| formula | functional | result |
|---|---|---|
| orthorhombic lead zirconate (100)/tetragonal HgCdTe<sub>2</sub>(100) [zincblende (110)] interface | r²SCAN+rVV10 | separation work 0.34 J/m2; shortest interatomic distance across the interface 2.22 angstrom; interface dipole potential -0.54 eV |
| B2 TiRe(100)/δ-NbN(100) interface | r²SCAN+rVV10 | separation work 6.90 J/m2; shortest interatomic distance across the interface 2.10 angstrom; ΔΦ (TiRe relative to NbN) 1.01 eV |